- GaK2I5 (I4mm, #107): r²SCAN+rVV10 K 3p PDOS per atom integrated over occupied states 6.0, occupied K 3p band center relative to the valence band maximum -13.61 eV, Ga 4s PDOS per atom integrated over occupied states 1.1, occupied Ga 4s band center relative to the valence band maximum -6.68 eV, Ga 4p PDOS per atom integrated over occupied states 1.8, I 5p PDOS per atom integrated over occupied states 5.4
- Ga2Co2La (Fmmm, #69): r2SCAN meta-GGA La 5d PDOS per atom integrated over occupied states 2.3, band center ε_5d − EF of occupied La states -2.40 eV, La 4f PDOS per atom integrated over occupied states 0.2, band center ε_4f − EF of occupied La states -1.50 eV, Co 3d PDOS per atom integrated over occupied states 7.8, band center ε_3d − EF of occupied Co states -1.97 eV
- BePbLi2O4 (I-4, #82): r2SCAN meta-GGA Pb 6s PDOS per atom integrated over occupied states 1.0, occupied Pb 6s band center relative to the valence band maximum -6.43 eV, Pb 6p PDOS per atom integrated over occupied states 1.0, occupied Pb 6p band center relative to the valence band maximum -2.62 eV, O 2p PDOS per atom integrated over occupied states 5.0, occupied O 2p band center relative to the valence band maximum -1.55 eV
- VTa4Ge3 (I4/mcm, #140): r2SCAN meta-GGA Ta 5d PDOS per atom integrated over occupied states 4.1, band center ε_5d − EF of occupied Ta states -2.59 eV, V 3d PDOS per atom integrated over occupied states 3.9, band center ε_3d − EF of occupied V states -1.77 eV, Ge 4s PDOS per atom integrated over occupied states 1.2, band center ε_4s − EF of occupied Ge states -9.93 eV
- BaInSn (P-6m2): r2SCAN meta-GGA Sn 5s PDOS per atom integrated over occupied states 1.4, band center ε_5s − EF of occupied Sn states -7.82 eV, Sn 5p PDOS per atom integrated over occupied states 3.3, band center ε_5p − EF of occupied Sn states -2.51 eV
- In2Ir2Co2MnTi (P-4m2, #115): r2SCAN meta-GGA Ti 3d PDOS per atom integrated over occupied states 2.8, band center ε_3d − EF of occupied Ti states -2.36 eV, Mn 3d PDOS per atom integrated over occupied states 5.6, band center ε_3d − EF of occupied Mn states -2.52 eV, Co 3d PDOS per atom integrated over occupied states 7.9, band center ε_3d − EF of occupied Co states -1.79 eV
- Cs2GeO2 (P-1, #2): r²SCAN+rVV10 Cs 5p PDOS per atom integrated over occupied states 5.9, occupied Cs 5p band center relative to the valence band maximum -9.22 eV, Ge 4s PDOS per atom integrated over occupied states 1.2, occupied Ge 4s band center relative to the valence band maximum -5.75 eV, Ge 4p PDOS per atom integrated over occupied states 1.6, occupied Ge 4p band center relative to the valence band maximum -3.09 eV
- LiSi2As3 (Cc): r2SCAN meta-GGA Si 3p PDOS per atom integrated over occupied states 2.4, As 4s PDOS per atom integrated over occupied states 1.6, occupied As 4s band center relative to the valence band maximum -10.86 eV, As 4p PDOS per atom integrated over occupied states 3.8, occupied As 4p band center relative to the valence band maximum -2.93 eV
- orthorhombic gadolinium indate: r2SCAN meta-GGA Gd 5d PDOS per atom integrated over occupied states 1.2, occupied Gd 5d band center relative to the valence band maximum -2.34 eV, Gd 4f PDOS per atom integrated over occupied states 7.1, occupied Gd 4f band center relative to the valence band maximum -2.41 eV, In 5s PDOS per atom integrated over occupied states 0.5, occupied In 5s band center relative to the valence band maximum -4.85 eV
- Ru2LiKO8 (C2/m, #12): r2SCAN meta-GGA K 3p PDOS per atom integrated over occupied states 6.0, band center ε_3p − EF of occupied K states -12.99 eV, Ru 4d PDOS per atom integrated over occupied states 5.2, band center ε_4d − EF of occupied Ru states -6.97 eV, O 2p PDOS per atom integrated over occupied states 4.7, band center ε_2p − EF of occupied O states -4.26 eV
- Ag13Pd2 (P-1, #2): r2SCAN meta-GGA Pd 4d PDOS per atom integrated over occupied states 9.6, band center ε_4d − EF of occupied Pd states -2.16 eV, Ag 4d PDOS per atom integrated over occupied states 9.9, band center ε_4d − EF of occupied Ag states -4.71 eV
- PtNi6Ca3B2 (R-3m, #166): r2SCAN meta-GGA Ni 3d PDOS per atom integrated over occupied states 8.9, band center ε_3d − EF of occupied Ni states -2.05 eV, Pt 5d PDOS per atom integrated over occupied states 9.3, band center ε_5d − EF of occupied Pt states -3.43 eV, B 2p PDOS per atom integrated over occupied states 2.8, band center ε_2p − EF of occupied B states -4.30 eV
- Sn4Pd2Mn (R-3m, #166): r2SCAN meta-GGA Sn 5p PDOS per atom integrated over occupied states 2.6, band center ε_5p − EF of occupied Sn states -3.16 eV
- PdTi3C (Cmcm, #63): r2SCAN meta-GGA Ti 3d PDOS per atom integrated over occupied states 2.8, band center ε_3d − EF of occupied Ti states -1.95 eV, Pd 4d PDOS per atom integrated over occupied states 9.2, band center ε_4d − EF of occupied Pd states -3.88 eV, C 2p PDOS per atom integrated over occupied states 3.4, band center ε_2p − EF of occupied C states -3.46 eV
- Sc5NbC4 (C2/m): r2SCAN meta-GGA Sc 3d PDOS per atom integrated over occupied states 1.7, Nb 4d PDOS per atom integrated over occupied states 3.8, C 2p PDOS per atom integrated over occupied states 3.4, band center ε_2p − EF of occupied C states -2.37 eV
- Bi3Ca9N2 (P-3m1, #164): r²SCAN+rVV10 Bi 6s PDOS per atom integrated over occupied states 1.8, band center ε_6s − EF of occupied Bi states -11.88 eV, Bi 6p PDOS per atom integrated over occupied states 4.9, band center ε_6p − EF of occupied Bi states -3.41 eV, N 2p PDOS per atom integrated over occupied states 4.9, band center ε_2p − EF of occupied N states -3.54 eV
- La2CaSrS4 (P2/m, #10): r²SCAN+rVV10 La 5d PDOS per atom integrated over occupied states 2.1, La 4f PDOS per atom integrated over occupied states 0.2, band center ε_4f − EF of occupied La states -3.10 eV, S 3p PDOS per atom integrated over occupied states 4.9, band center ε_3p − EF of occupied S states -4.44 eV
- Ga2CuRu (P4/mmm, #123): r2SCAN meta-GGA Ga 4p PDOS per atom integrated over occupied states 2.2, band center ε_4p − EF of occupied Ga states -4.42 eV
- YCo2B2 (P-1): r2SCAN meta-GGA Y 4d PDOS per atom integrated over occupied states 2.0, band center ε_4d − EF of occupied Y states -3.12 eV, Co 3d PDOS per atom integrated over occupied states 7.8, band center ε_3d − EF of occupied Co states -2.31 eV, B 2p PDOS per atom integrated over occupied states 2.6, band center ε_2p − EF of occupied B states -3.74 eV
- ReSmBa2O6 (Fm-3m, #225): r2SCAN meta-GGA Ba 5p PDOS per atom integrated over occupied states 5.9, band center ε_5p − EF of occupied Ba states -13.47 eV, Sm 5d PDOS per atom integrated over occupied states 1.4, band center ε_5d − EF of occupied Sm states -4.71 eV, Re 5d PDOS per atom integrated over occupied states 4.3, band center ε_5d − EF of occupied Re states -5.04 eV
- AuCu5BaP2 (P4/mmm, #123): r2SCAN meta-GGA Ba 5p PDOS per atom integrated over occupied states 6.0, band center ε_5p − EF of occupied Ba states -13.79 eV, Cu 3d PDOS per atom integrated over occupied states 9.8, band center ε_3d − EF of occupied Cu states -2.99 eV, Au 5d PDOS per atom integrated over occupied states 9.8, band center ε_5d − EF of occupied Au states -4.70 eV
- C12H11ClN2O3 (P2_1, #4): r²SCAN+rVV10 N 2p PDOS per atom integrated over occupied states 3.5, occupied N 2p band center relative to the valence band maximum -5.39 eV, Cl 3p PDOS per atom integrated over occupied states 5.1, occupied Cl 3p band center relative to the valence band maximum -3.55 eV
- Ir2AlO6 (P321, #150): r2SCAN meta-GGA Al 3p PDOS per atom integrated over occupied states 0.6, band center ε_3p − EF of occupied Al states -6.06 eV, Ir 5d PDOS per atom integrated over occupied states 6.6, band center ε_5d − EF of occupied Ir states -3.78 eV, O 2p PDOS per atom integrated over occupied states 4.9, band center ε_2p − EF of occupied O states -4.79 eV
- Cu2Pd2Mg (C2/m, #12): r2SCAN meta-GGA Pd 4d PDOS per atom integrated over occupied states 9.6, band center ε_4d − EF of occupied Pd states -2.98 eV, Cu 3d PDOS per atom integrated over occupied states 9.8, band center ε_3d − EF of occupied Cu states -2.61 eV